ordered CsSn0.5Ge0.5 in I-4c2, tetragonal by r²SCAN -> formation enthalpy -0.35 eV per atom